Task: estimate the r2SCAN+rVV10 result for W2Mo2Se3Te5 in Cm (at 8 gigapascals).
Answer: lattice constant a 26.47 Å, lattice constant b 3.362 Å, lattice constant c 5.818 Å, density 9.431 g/cm³ and mean distance to the nearest neighbour 2.584 Å

Q: What does GAM give for Ba2OTe in P4/nmm (-1% (001) biaxial strain)?
A: The electron effective mass is 0.41 electron masses.

Task: estimate the r2SCAN+rVV10 result for Ge2ZnO3 in P21/m.
Answer: computed smallest direct gap 1.014 eV

Task: estimate the TASK result for Pb2ZrSnO6 in P4/mmm.
Answer: median energy of the optical transitions 7.603 eV

Task: estimate the r2SCAN meta-GGA result for CsHgTlCl6 in P312 (+3% axial strain in the [11-20] direction).
Answer: energy relative to the unstrained cell 0.808 meV/atom and uniaxial stress, positive in tension 0.263 GPa

Q: What does DFT (PBEsol) give for Pb2SnTi3O9 in Cmmm?
A: The volume is 12 Å³ per atom.

Q: What does EV93 give for Y2Mn3FeSi4 in P-4m2 (strained +1.5% in shear between [001] and [110])?
A: The computed band gap is 0.0 eV.

Task: estimate the DFT (PBEsol) result for In2Ag2Sn3 in I4/mmm (remark: without LO-TO splitting).
Answer: highest zone-center phonon 114 cm⁻¹

Task: estimate the HSEsol result for Cu2ZnGaTe4 in I-4 (-0.5% axial strain in the [100] direction).
Answer: computed band gap 0.0 eV

Q: What does HSE06 hybrid DFT give for ErFeC2 in Amm2?
A: The magnetic moment is 1.3 μB per atom.

Q: What does HSE06 hybrid DFT give for Nb8Re in I4/mmm?
A: The formation energy is -0.1 eV per atom.

Q: What does vdW-DF3-opt2 give for Y4SnGeSe2 in P2/m?
A: The formation energy is -1.4 eV per atom.